crystal & system & functional & remark & σ$_{surf}$ along the 7.11 Å cell vector (tension-positive convention) [N/m] & surface stress σ$_s$ perpendicular to the 7.11 Å cell vector (negative if compressive) [N/m] & magnitude of the shear component of the surface stress along the 7.11 Å axis [N/m] \\
\hline
a free-standing (111) film of 5 cation layers cut from polar orthorhombic (Pca21) HfO2 & polar axis c, with 1 × (F⁻ added on the positive face and O replaced by F on the negative face) per 45 Å² cell & r2SCAN+rVV10 & not checked against measurements & 4.21 & 3.29 & 0.08 \\